Simulation summary

At the r2SCAN+rVV10 level, Pca2_1 HfO2 (110)/P4mm BaTiO3 (110) shows a work of separation of 2.04 J/m², a shortest distance across of 1.94 Å and an interface dipole of 0.78 eV. According to r2SCAN+rVV10, R-3 Y6WO12 (11-20)/Pbca PdSe2 (001) has a work of separation of 0.54 J/m², a shortest distance across of 2.94 Å and an interface dipole of -0.66 eV. According to r2SCAN+rVV10, P-4m2 AlGaAs2 (100) [zincblende (110)]/P6_3mc CdS (11-20) has a work of separation of 0.82 J/m², a shortest distance across of 2.25 Å and an interface dipole of -0.05 eV. At the r2SCAN+rVV10 level, I4/mmm Na2HgO2 (001)/I-42d CuBSe2 (103) shows a work of separation of 0.47 J/m², a shortest distance across of 1.91 Å and an interface dipole of -1.76 eV. According to r2SCAN+rVV10, Ag(111) on La2SiO5(100) (X1 oxyorthosilicate structure) (remark: this method failed a lab check: a work of adhesion's change between two substrates) has a work of separation of 0.77 J/m², a work of adhesion (at most twice the metal's surface energy) of 0.77 J/m² and a contact angle of 112 degrees. According to r2SCAN+rVV10, the CuZn (110)/fluorite-type NiSi2 (110) interface has a work of separation of 2.32 J/m², a work of adhesion (at most twice the metal's surface energy) of 2.32 J/m², a contact angle of 64 degrees and a spacing of 2.01 Å. According to r2SCAN+rVV10, Cmcm NiB (010)/P3_121 B2O3 (01-11) (remark: this method failed a lab check: work of separation) has a work of separation of 0.36 J/m². According to r2SCAN+rVV10, R-3m BaNiF6 (11-20)/P4_2/mnm MgF2 (100) has a work of separation of 0.39 J/m², a shortest distance across of 2.19 Å and an interface dipole of -0.77 eV. At the r2SCAN+rVV10 level, the Ag (111)/In2O3 (110) (bixbyite type) interface (remark: this method failed a lab check: a work of adhesion's change between two substrates) shows a work of separation of 1.26 J/m², a work of adhesion (at most twice the metal's surface energy) of 1.26 J/m² and a contact angle of 89 degrees. According to r2SCAN+rVV10, P2_1/m TaSe3 (10-1)/Fm-3m Cu (110) has a work of separation of 1.07 J/m², a shortest distance across of 2.28 Å and a contact potential of 0.71 eV. According to r2SCAN+rVV10, Pm-3m Sc3InN (111)/R3m MoS2 (0001) (remark: this method failed a lab check: work of separation) has a work of separation of 1.85 J/m². At the r2SCAN+rVV10 level, F-43m GaAs (110)/Pnma Sb2S3 (100) shows a work of separation of 0.30 J/m², a shortest distance across of 2.54 Å and an interface dipole of 0.81 eV. According to r2SCAN+rVV10, Fm-3m Au (100)/I4_1/a BaWO4 (001) (remark: this method failed a lab check: work of separation) has a work of separation of 0.53 J/m². At the r2SCAN+rVV10 level, Pm-3m YPd3 (100)/I-43m Ca4Al6O13 (100) (remark: this method failed a lab check: work of separation) shows a work of separation of 1.45 J/m². At the r2SCAN+rVV10 level, Im-3m Nb (110)/R-3m Ba3As2O8 (01-12) (remark: this method failed a lab check: work of separation) shows a work of separation of 1.07 J/m². At the r2SCAN+rVV10 level, Pnma GeS(100) on F-43m DyNiSb(110) shows a work of separation of 1.13 J/m², a shortest distance across of 2.28 Å and an interface dipole of 0.08 eV. At the r2SCAN+rVV10 level, R-3 CaSnF6 (01-12)/P-4m2 HgCdTe2 (100) [zincblende (110)] shows a work of separation of 0.23 J/m², a shortest distance across of 2.40 Å and an interface dipole of -0.11 eV. At the r2SCAN+rVV10 level, Im-3m Fe (111)/P6_3/mmc Cd (0001) shows a work of separation of 2.33 J/m², a shortest distance across of 2.65 Å and a contact potential of 0.03 eV. According to r2SCAN+rVV10, P2_1/m MoTe2 (001)/C2/m TaSb2 (10-1) has a work of separation of 0.31 J/m², a shortest distance across of 3.28 Å and a contact potential of -0.14 eV. According to r2SCAN+rVV10, I4/mmm TiAl3 (112)/R-3c Ga2O3 (01-12) (remark: this method failed a lab check: work of separation) has a work of separation of 2.14 J/m². According to r2SCAN+rVV10, P6_3/mmc V2AlC (10-10)/P4_2/mnm GeO2 (100) (remark: this method failed a lab check: work of separation) has a work of separation of 2.19 J/m². According to r2SCAN+rVV10, P4_2/m La2Pd2O5 (110)/Pnma LaRhO3 (110) has a work of separation of 2.12 J/m², a shortest distance across of 2.07 Å and an interface dipole of -0.69 eV. At the r2SCAN+rVV10 level, Cmcm SnSe (010)/Fm-3m K2Te (111) shows a work of separation of 0.32 J/m², a shortest distance across of 3.35 Å and an interface dipole of 1.26 eV. According to r2SCAN+rVV10, I4/mcm KN3(112) on Pca21 CoAsS(010) has a work of separation of 0.43 J/m², a shortest distance across of 2.05 Å and an interface dipole of -0.78 eV. At the r2SCAN+rVV10 level, R-3m Bi(0001) on I4/mmm Ca4P2O(101) (remark: this method failed a lab check: work of separation) shows a work of separation of 0.66 J/m². At the r2SCAN+rVV10 level, Pbcn CaNb2O6 (010)/P4_2/nmc ZrO2 (001) shows a work of separation of 2.38 J/m², a shortest distance across of 2.08 Å and an interface dipole of -0.79 eV. According to r2SCAN+rVV10, I41/amd TiO2(112) on Cmce Ta3I7(001) has a work of separation of 0.16 J/m², a shortest distance across of 2.98 Å and an interface dipole of 0.35 eV. According to r2SCAN+rVV10, P-4m2 Ga2AsP (100) [zincblende (110)]/Fd-3m MgAl2O4 (110) has a work of separation of 1.18 J/m², a shortest distance across of 1.93 Å and an interface dipole of 1.32 eV. At the r2SCAN+rVV10 level, P-3m1 Ge2Sb2Te5 (0001)/F-43m AlSb (111)B shows a work of separation of 0.47 J/m², a shortest distance across of 2.68 Å and an interface dipole of -0.27 eV. At the r2SCAN+rVV10 level, Fm-3m CaO (100)/C2/c Y2MoO6 (110) shows a work of separation of 0.25 J/m², a shortest distance across of 2.63 Å and an interface dipole of -0.75 eV. According to r2SCAN+rVV10, P4/mbm Ta3B2(111) on C2/m HgCdO2(11-1) (remark: this method failed a lab check: work of separation) has a work of separation of 4.48 J/m². At the r2SCAN+rVV10 level, Fm-3m Co2FeSi (110)/Fd-3m CoAl2O4 (110) (remark: this method failed a lab check: work of separation) shows a work of separation of 1.58 J/m².